Calculated properties

DFT-HSE06 gives PbGeTe3 in P-31m a calculated band gap of 0.00 eV.
HSEsol gives intermetallic LaHg3Al in I4mm (+1% (001) biaxial strain) a calculated band gap of 0.00 eV.
revTPSS predicts that In3AlP3Sb in Pmm2 (+3% biaxial strain in the (100) plane) has a calculated band gap of 0.16 eV.
DFT-HSE06 gives the barium strontium calcium oxide Ba2Sr3CaO6 in C2/m a calculated band gap of 3.80 eV.
TASK gives CsRbLiInH6 in P3m1 (+1.6% (0001) biaxial strain) a calculated band gap of 3.42 eV.
DFT-HSE06 gives Cu2CdSnSTe3 in Cm a calculated band gap of 0.78 eV.
RS-DDH predicts that the zinc molybdenum oxide Zn3MoO6 in R3 has a calculated band gap of 3.40 eV.
DFT-HSE06 predicts that CTiV in P-3m1 ((2,2) superlattice) has a calculated band gap of 0.00 eV.